Computed values

the gas-phase dissociation AlMe2Et⁺ → AlMe2 + C2H5⁺; ωB97M-V//ωB97X-D3(BJ) (remark: not checked against measurements); ΔE of dissociation at 0 K 3.02 eV
the gas-phase dissociation Ru(MeCp)H⁺ → Ru(MeCp) + H⁺; ωB97M-V//ωB97X-D3(BJ) (remark: not checked against measurements); ΔE of dissociation at 0 K 9.71 eV
reaction WBr₃⁺(g) → WBr₂(g) + Br⁺(g); ωB97M-V//ωB97X-D3(BJ) (remark: not checked against measurements; a ground state's spin is unsure); ΔE of dissociation at 0 K 7.33 eV
gas-phase dissociation Ir(MeCp)(chd)⁻ (rearranged) → Ir(chd) + MeCp⁻, chd: 1,3-cyclohexadiene; ωB97M-V//ωB97X-D3(BJ) (remark: not checked against measurements; the ion is at best metastable); ΔE of dissociation at 0 K 3.15 eV